DFT results

a-InGaZnO (In:Ga:Zn = 1:3:2), O atom (neighbours Ga at 1.85 Å (which has 4 O), Ga at 1.86 Å (3 O), In at 2.15 Å (5 O); 3.1 Å from the defect) at an O vacancy holding one H (charge 0; as H on metal; the missing O was bonded to 3 Ga; nearest metals Ga at 1.7 Å, Ga at 2.0 Å, Ga at 2.1 Å, Ga at 3.4 Å and Ga at 3.6 Å); HSE06 on r2SCAN geometries (remark: not checked against measurements; a learned potential made the glass; this form is never the stable one in HSE06); oxygen-17 isotropic hyperfine coupling (HFC) -62.0 MHz; principal ¹⁷O hyperfine coupling constant of smallest magnitude -40.0 MHz; principal ¹⁷O hyperfine coupling constant of intermediate magnitude -40.0 MHz; ¹⁷O hyperfine principal value (largest in magnitude) -105 MHz
reaction [Co(H2O)6]³⁺ + NO3⁻ ⇌ [Co(NO3)(H2O)5]²⁺ + H2O in aqueous solution, ligand, in any protonation state: nitrate; LC-ωPBE-D3(BJ)/SMD//B3LYP-D4 with no outer waters (remark: the same calculation in ωB97M-V/SMD missed its lab check; the method's mean absolute error on like measurements is 8.8 log units); log10 of the stability constant at 25 °C 5.3
gas-phase reaction YCl2(NHMe) → YCl2 + NHMe; ωB97M(2)//PBE0-D3(BJ) (remark: not checked against measurements); bond dissociation enthalpy at 298 K 386.5 kJ mol⁻¹
α-cristobalite SiO2(101) with 4.9 NH2 per nm², band of the rock of CH3 bonded to Si (the highest in wavenumber of 3 such; 3 modes per cell) at the reacting site after the step N-H* + SiMe3(NMe2) → N-SiMe3* + HNMe2, 1.6 nm² cell; r2SCAN+rVV10 (remark: not checked against measurements; one of several forms of this termination; the product may have lower forms); out-of-plane IR intensity per cell 47 km/mol
the gas-phase dissociative ionization e⁻ + ZnEt(OiPr) → Zn(OiPr) + C2H5⁺ + 2 e⁻; ωB97M-V//ωB97X-D3(BJ) (remark: not checked against measurements); thermochemical onset at 0 K 10.96 eV
Ge(001) surface with a 2×1 surface unit cell and H termination, reaction SiCl2(g) + H* → SiHCl2* (insertion in a surface bond) at a surface Ge atom, A = 2.56 nm² per surface cell; r2SCAN+rVV10 (remark: not checked against measurements); surface reaction barrier from the adsorbed reactant, E_act 0.62 eV; transition state energy with respect to the isolated reactants -0.10 eV; energy barrier of the reverse step 2.10 eV; ΔE‡_overall, largest rise from any state to a subsequent one 0.62 eV
K single atom + V_S(top) in free-standing 1T-TiS2 monolayer; r2SCAN+rVV10 (remark: this method missed its lab check); E_sheet + E_free atom − E_sheet+atom at the most stable site 3.40 eV; E_TS − E_free atom for penetration through the sheet 1.42 eV; E_f at the lowest-energy site (μ_K = bulk K) -2.48 eV; energy of the penetration transition state referenced to bulk K 2.34 eV; energy relative to an adatom on the pristine sheet at its deepest site 0.05 eV; transition-state energy for passing through the sheet, relative to an adatom on the pristine sheet 4.87 eV
one adsorbed Mo atom at a step along the close-packed direction of Mo(110) with an alternating Mo–Ge edge; transition-state theory on r2SCAN+rVV10 (remark: this method missed its lab check on barriers; the adatom is metastable, as it's lower once it enters or rearranges the surface; the slab's magnetism may be an artefact; the added element's arrangement is assumed); edge-diffusion jump rate per path along the base of the step at 25 °C 3.5 s⁻¹; edge-diffusion jump rate per path along the base of the step at 100 °C 870 s⁻¹; edge-diffusion jump rate per path along the base of the step at 250 °C 470000 s⁻¹; edge-diffusion jump rate per path along the base of the step at 400 °C 1.5e+07 s⁻¹
amorphous Si3N4 with 4.3 F and 4.3 NH per nm², etch step (*N)2SiF2 + H2O(g) → (*N)SiF2(OH) + *NH (H2O breaking the Si-N back bond; once the site has reacted with 1 HF), initial first coordination shell of one Si: F at 1.58, 1.58 Å and N at 1.73, 1.74 Å, in-plane cell area 1.16 nm²; transition-state theory on ωB97M-V//r2SCAN+rVV10 (remark: r2SCAN+rVV10 missed its lab check on barriers; its edge-sharing tetrahedra may be unusually reactive; one patch of a glass that a learned potential made; one site of one small amorphous model; the surface is metastable, as it has a lower form); log10 of the reaction rate per free site (s⁻¹) from the gas at 1 Torr and 25 °C -15.8; log10 of the reaction rate per free site (s⁻¹) from the gas at 1 Torr and 250 °C -8.2; log10 of the reaction rate per free site (s⁻¹) from the gas at 1 Torr and 600 °C -4.0; log10(k/s⁻¹) from the adsorbed state at 25 °C -14.0; log10(k/s⁻¹) from the adsorbed state at 250 °C -3.1; log10(k/s⁻¹) from the adsorbed state at 600 °C 2.6
a-MoO3 with 4.1 OH/nm² (Mo native oxide model), reaction C4H9S* → C4H8 + SH* at a full inhibitor layer of butanethiol (bound by BuSH + OH* → C4H9S* + H2O; 4.1 per nm²), A = 1.46 nm² per cell; r2SCAN+rVV10 (remark: this method missed its lab check on layers' densities and losses; may be too low, as electrons probably enter the slab's coarsely sampled conduction band; one patch of a glass that a learned potential made); heat of reaction at the DFT energy level (ΔE), to adsorbed products 1.03 eV; reaction energy to the separated products 1.64 eV; desorption energy E_des of the gas-phase product 0.61 eV
Fe on Pd(111) in pseudomorphic registry; rev-vdW-DF2 (remark: the same calculation in r2SCAN+rVV10 missed its lab check on wetting; a layer relaxed to another structure in this method); layer 2 addition energy per atom, relative to the equilibrium bulk metal 0.14 eV; layer 3 addition energy per atom, relative to the equilibrium bulk metal 0.27 eV
IrI → Ir + I (gas phase); B2GP-PLYP-D3(BJ)//ωB97X-D3(BJ) (remark: not checked against measurements; includes a large, rough spin-orbit shift); ΔE_diss(0 K) 2.61 eV
amorphous InGaZnO4 of low density (4.75 g/cm³), O atom (bonded to 1 Ga and 3 Zn; 2.85 Å from the defect) at interstitial H (charge -1; as H on metal; nearest metals Zn at 1.6 Å, In at 2.5 Å, Zn at 2.7 Å, Zn at 3.0 Å and In at 3.1 Å); LAK on r2SCAN geometries (remark: such values missed their lab check; a learned potential made the glass; usually not the lowest form at this charge; includes a lasting rearrangement of the glass); nuclear quadrupole coupling constant C_Q of ¹⁷O -1.15 MHz
180° domain wall of (010) orientation in HfO2 in its polar orthorhombic Pca2_1 structure, with the tetragonal pattern reversed and the polar layers shifted by half a cell; r2SCAN+rVV10 (remark: not checked against measurements); computed band gap (of a single domain, on the supercell's k-mesh) 4.98 eV; computed band gap (with the walls, on the supercell's k-mesh) 4.22 eV; VBM shift relative to a single domain 0.51 eV; CBM relative to the single-domain CBM -0.25 eV
one Y atom on free-standing monolayer 1T-SnS2 with two S vacancies, one in each face and as close as they can be; r2SCAN+rVV10 (remark: this method missed its lab check); E_sheet + E_free atom − E_sheet+atom at the most stable site 7.83 eV; E_TS − E_free atom for penetration through the sheet -5.21 eV; E_f at the lowest-energy site (μ_Y = bulk Y) -3.50 eV; energy of the penetration transition state referenced to bulk Y -0.87 eV; energy relative to an adatom on the pristine sheet at its deepest site -1.93 eV; transition-state energy for passing through the sheet, relative to an adatom on the pristine sheet 0.70 eV
Pt on N's site in free-standing monolayer h-BN; HSE06 hybrid DFT (remark: depends on the cell's size; a hybrid suits the metal reservoir poorly; a lower bound, as the guest's own compounds aren't counted; not checked against measurements); formation energy in charge state 0, B-rich conditions, with Pt in equilibrium with fcc Pt 3.56 eV; formation energy in charge state 0, N-rich conditions, with Pt in equilibrium with fcc Pt 6.23 eV
CH3CH2C adsorbed on Si-terminated NiSi2(111); RPBE//rev-vdW-DF2 (remark: the same calculation in rev-vdW-DF2 missed its lab check); formation energy referenced to gas-phase CH4 and H2 3.95 eV
*SiClF2 → *SiF2 + *Cl on C54-TiSi2(111) (Si-terminated); optB88-vdW//rev-vdW-DF2 (remark: not checked against measurements); reaction energy at infinite separation of the adsorbed species 0.26 eV
cluster of 5 Au atoms on Ru(0001) precovered with 0.25 ML of O at hcp sites in a (2×2) pattern, best structure from the search, no reaction with the substrate; DFT (PBEsol) (remark: the same calculation in r2SCAN+rVV10 missed its lab check; a larger cell may hold a lower, longer shape); energy released per atom when isolated adatoms aggregate into the cluster (positive if exothermic) 0.21 eV; reaction energy for cluster(N) → cluster(N−1) + isolated adatom, all adsorbed 0.32 eV; formation energy per atom with respect to bulk metal 0.39 eV; average energy per atom needed to remove all atoms of the cluster from the surface to vacuum as free atoms 3.35 eV; fragmentation energy into adsorbed clusters of 3 and 2 atoms 0.44 eV
adsorbate-free (111) surface of CoSi2 with Si/Co/Si as its top three atomic layers, C atom (bonded to 3 H and N; one of 2 alike) of intact adsorbed SiMe3(NMe2), adsorbed at an areal density of 0.91/nm²; r2SCAN ΔSCF on r2SCAN+rVV10 geometries (remark: not checked against measurements); C 1s core-electron binding energy shift (ΔCEBE) from C with 3 H and one N as bonded neighbours in an isolated DMATMS molecule, adsorbate-free work function added -0.28 eV; C 1s core-electron binding-energy shift excluding final-state screening, relative to C coordinated by 3 H and N in gas-phase SiMe₃(NMe₂), once the work function of the surface without adsorbates is added 1.90 eV; ΔBE_final(C 1s) (screening term, vs C bonded to 3 H and N in gas-phase Me3SiNMe2, adsorbate-free surface WF added) -2.18 eV
the reaction Ti(N(CH3)2)2(NH)Cl* → Ti(N(CH3)2)2Cl* + NH* on N/Ti-terminated TiN(100); RPBE//rev-vdW-DF2 (remark: this method puts whole depositions too far uphill); reaction energy at infinite separation of the adsorbed species 1.74 eV
initially clean W(110) after adsorption of 10.6 Cl atoms per nm², reaction Cl(g) → Cl(surface), surface area of 0.85 nm² per cell; r2SCAN+rVV10 (remark: this method missed its lab check); mean ΔE_rxn from zero up to this coverage -3.96 eV
gas-phase reaction Mo(NtBu)2(OH)2 → Mo(NtBu)2(OH) + OH; CCSD(T)//PBE0-D3(BJ) (remark: not checked against measurements); bond dissociation enthalpy at 298 K 423.2 kJ mol⁻¹
amorphous In2O3, O atom (bonded to 3 In; 3.60 Å from the defect) at an O vacancy holding two H (charge 0; as two H on metals; the missing O was bonded to 4 In; nearest metals In at 2.1 Å, In at 2.4 Å, In at 2.7 Å, In at 2.8 Å and In at 3.5 Å); LAK on r2SCAN geometries (remark: such values missed their lab check; a learned potential made the glass; includes a lasting rearrangement of the glass); nuclear quadrupole coupling constant C_Q of ¹⁷O 5.41 MHz
4H-SiC, As-on-Si substitution adjacent to a C vacancy (AsSi–VC), hk pair with h on the Si sublattice and k on the C sublattice, net magnetic moment 1 μB when the charge is 0 and 0 μB when it is -1; r2SCAN + one-dimensional multiphonon theory with HSE06 coupling (remark: depends on where the coupling is taken; such values missed their lab check badly, and real capture can be far faster); direct non-radiative multiphonon capture cross-section for electrons at 300 K, defect initially in charge state 0 3.7e-15 cm²
aqueous reaction H6F2O4Si4 (SMILES F[Si]1(F)O[SiH2]O[SiH2]O[SiH2]O1) + H2O → SiF2(OH)(OSiH2OSiH2OSiH2OH), un-ionized molecules at 1 M in pure water, without explicit solvation; ωB97M-V/SMD//B3LYP-D4 (remark: checked against only a few measurements); free energy of reaction ΔG_r (T = 25 °C) 27.1 kJ mol⁻¹; electronic energy difference ΔE_el (products minus reactants) -6.6 kJ mol⁻¹
C (Fd-3m), interstitial Cl, charge +1, no free-carrier scattering; r2SCAN + T-matrix and Boltzmann transport (remark: this method missed its lab check on dopants that give free carriers); phonon thermal conductivity at 300 K and a defect density of 1 × 10¹⁷ cm⁻³ 2320 W m⁻¹ K⁻¹; lattice thermal conductivity at 300 K for a defect concentration of 1 × 10¹⁸ cm⁻³ 2140 W m⁻¹ K⁻¹; phonon contribution to the thermal conductivity at 300 K with 1 × 10¹⁹ defects per cm³ 1370 W m⁻¹ K⁻¹; 300 K lattice thermal conductivity at a defect density of 1E20 cm-3 458 W m⁻¹ K⁻¹
gaseous InI3 in the saturated vapor over solid In2I6, hypothetical molecular crystal, P21/c, primitive cell containing 2 f.u., structure prototype: the Ga analog; rev-vdW-DF2 (remark: this method missed its lab check on differences between like compounds; melting and decomposition are ignored; the real compound may be bridged, and far less volatile; this functional's sublimation energies depend on the pseudopotentials); mole fraction in the saturated vapor at a total pressure of 1 Torr 0.58
bare Ir(111), surface Ir atom (bonded to 9 Ir, and to Cl and Mo of the adsorbate; 0.1 Å above the adsorbate-free surface's top heavy atom) beside intact adsorbed MoO2Cl2, coverage 0.98 per nm²; PBEsol ΔSCF on r2SCAN+rVV10 geometries (remark: its lab check passed, but had no case like this; partly dissociated, with a bond stretched by over 18%; at best metastable, as a reacted form is lower); BE(Ir 4f7/2) relative to the Fermi edge with single-line experimental calibration 60.54 eV; Ir 4f7/2 core-level shift with respect to the substrate line -0.26 eV
gas-phase ion-pair formation e⁻ + AcOnBu → CH3C(O)OCH2⁻ + nPr⁺ (rearranged) + e⁻, parent molecule: butyl acetate; PBE0-D3(BJ)//ωB97X-D3(BJ) (remark: not checked against measurements); thermochemical onset at 0 K 10.41 eV
CH3F* → CH3* + F* on the Mo/N-terminated β-Mo2N(001) surface; r2SCAN+rVV10//rev-vdW-DF2 (remark: the same calculation in rev-vdW-DF2 missed its lab check); E_TS − E_IS, with the adsorbed reactant as initial state 0.70 eV; TS energy vs. gas-phase reactant 0.09 eV
a-InGaZnO (In:Ga:Zn = 1:1:4), Zn atom (bonded to 4 O; 3.66 Å from the defect) at an O vacancy (charge 0; the missing O was bonded to 4 Zn; nearest metals Zn at 1.5 Å, Zn at 1.8 Å, Zn at 1.9 Å, Zn at 3.2 Å and Zn at 3.3 Å); HSE06 on r2SCAN geometries (remark: such values missed their lab check; a learned potential made the glass); ⁶⁷Zn quadrupolar coupling constant C_Q 10.7 MHz